We ran optPBE-vdW on the PtPd2Te6(10-11) surface [R-3] (11.3 Å film) (remark: doubtful: it includes the strain energy of another functional's geometry) and found that its specific surface energy is 0.7 J/m².
When Hf3TaS2TeSe5 [Pm] is calculated with r2SCAN+D3(BJ), the bulk modulus B_0 is 33 GPa.
We ran r²SCAN on Tl_{Br}^0 (next to 1 In, 2 Rb and 3 Tl) in RbTl2InBr4 [P2/m] (32-atom cell, from the pure elements) (remark: doubtful: it includes the strain energy of another functional's geometry) and found that its formation enthalpy is 4.4 eV.
When the TiVWMn(110) surface [F-43m] (8.5 Å film) is calculated with r²SCAN, the nearest-neighbor distance averaged over all atoms is 2.504 Å, the slab thickness d between the centres of the outermost atoms is 6.514 Å and the minimum interatomic distance is 2.443 Å.
When the BaPdAg2(11-20) surface [R-3m] (9.3 Å film) is calculated with HSEsol, the calculated E_g is 0.0 eV.
We ran HSE06 on a (010)-cut slab of Fe2CoPt3 (about 11 Å thick ({110} on the underlying tetragonal axes), with Cu for the outermost Fe) and found that its D(E) averaged from about 0.2 eV below to about 0.2 eV above E_F is 0.326 states/eV per atom, its spin polarization near E_F is -30.51 % and its maximum atom-resolved spin moment is 3.640 Bohr magnetons.
We ran PET-OMat-S (machine-learned potential) on Cd3Sn2PbAs3Sb3 [Cm] and found that its formation enthalpy is 0.0 eV atom⁻¹.
We ran HSE06 on Sn_{Pt}^0 in Sn2Pt2S7Te [Cm] (24-atom cell) and found that its mean radial shift ⟨Δr⟩ of the defect's first neighbours (negative if inward) is 0.169 Å and its greatest distance moved by any host atom is 0.203 Å.
When As_{S} in Cu2InBS4 [I-4] (1 in 20) is calculated with HSE06, the calculated largest gap near E_F is 1.317 eV, the calculated E_gap (HOMO-LUMO) is 0.680 eV, the net spin magnetisation per cell is 1 Bohr magnetons and the maximum atom-resolved spin moment is 0.174 Bohr magnetons.
We ran r2SCAN+rVV10 on LaScTi2O6 [R3] and found that its D(E) averaged from about 0.4 eV below to about 0.4 eV above E_F is 0.417 states/eV per atom, its spin polarization near E_F is 96.86 % and its maximum atom-resolved spin moment is 0.952 Bohr magnetons.
When Fe_{Ir} in Ba2IrO4 [I4/mmm] (1 in 5) is calculated with r²SCAN, the unit-cell edge length a is 4.017 Å, the c-axis lattice parameter is 13.35 Å, the average bond length at the dopant site (6 nearest neighbors) is 2.042 Å and the relative variation of the volume per atom is 0.296 %.
When the (110) surface of FeNi2 [I4/mmm] (3.5 Å film) is calculated with r2SCAN+rVV10, the electron work function is 4.8 eV.
We ran r2SCAN+SOC on Hf_{Ca} in SrCa2Pt9 [C2/m] (1 in 6) (remark: doubtful: it includes the strain energy of another functional's geometry) and found that its energy of substitution is 0.7 eV.
When Ga3B4P7 [I-4m2] is calculated with HSE06, the calculated largest gap near E_F is 1.134 eV and the calculated E_gap (HOMO-LUMO) is 1.134 eV.
When the Mg3PtPd(001) surface [Cmcm] (9.1 Å film) is calculated with HSE06 (remark: doubtful: it includes the strain energy of another functional's geometry), the specific surface energy is 1.1 J/m².
When the W4Rh5Zn(110) surface [P4/mmm] (3.9 Å film) is calculated with HISS (remark: doubtful), the electron work function is 4.6 eV.
When the ordered In0.75Al0.25Sb(100) surface [C2/m] (14.0 Å film) is calculated with PBEsol, the nearest-neighbor distance averaged over all atoms is 2.908 Å, the slab thickness d between the centres of the outermost atoms is 12.02 Å and the minimum interatomic distance is 2.734 Å.
When Al_{Ni}^0 in Ni2ZnAl2 [P4/mbm] (30-atom cell, from the pure elements) is calculated with HSE06 (remark: doubtful: it includes the strain energy of another functional's geometry), the formation enthalpy is 2.2 eV.
We ran HSE12s on Zn substituting for Ga (site 2 of 3) in Ca2Pd3AuGa4 [C222] (1 in 12) and found that its D(E) averaged from about 0.4 eV below to about 0.4 eV above E_F is 0.404 states/eV per atom.
When Ir3Si [I4/mcm] is calculated with HSE06, the calculated E_g is 0.0 eV.
When Cd_{Cu} in RbCu4Se3 [P4/mmm] (1 in 16) is calculated with HSE06, the energy of substitution is -0.6 eV.
We ran HSEsol on the HgPb2Br4(110) surface [C2/m] (12.7 Å film) (remark: doubtful: it includes the strain energy of another functional's geometry) and found that its specific surface energy is 0.2 J/m².
When PtBiSe [Pmn21] is calculated with BEEF-vdW, the average volume per atom is 25 A^3/atom.
When the BaZnIn3(100) surface [I4mm] (7.1 Å film) is calculated with HSE06 (remark: doubtful: it includes the strain energy of another functional's geometry), the specific surface energy is 0.7 J/m².
We ran r²SCAN on MgSeO3 [Pnma] and found that its formation enthalpy is -1.8 eV atom⁻¹. Experiment gives MgSeO3 (phase not stated) a formation enthalpy of -899.75 kJ/mol, or -1.8651 eV/atom (298 K).
When Sc9Bi3CN2 [P-3m1] is calculated with PBEsol, the average volume per atom is 18 A^3/atom.
We ran rVV10 on a sheet of Sn2PtSe6 [C2/m] (1 layer) and found that its formation enthalpy is -0.2 eV atom⁻¹.
We ran vdW-DF-cx on YSeO3F [P21/c] (remark: doubtful: it includes the strain energy of another functional's geometry) and found that its formation enthalpy is -2.5 eV atom⁻¹.
We ran r²SCAN on V_{Hf}^0 in Hf2CrRh [P4/mmm] (32-atom cell, from the pure elements) and found that its formation enthalpy is 3.2 eV.
When Cu2HgSiSe2Te2 [Aem2] is calculated with HSE06, the calculated E_g is 1.2 eV.
When W_{Mo} (next to 12 Al) in TiMo2Al8 [Cm] (1 in 10) is calculated with SevenNet-l3i5 (machine-learned potential) (remark: doubtful: it relaxed to a cell whose proportions differ from the given one's by over 8%), the energy of substitution is 0.5 eV.
When Co5Ag2Cu [P3m1] is calculated with PBEsol, the formation enthalpy is 0.3 eV atom⁻¹.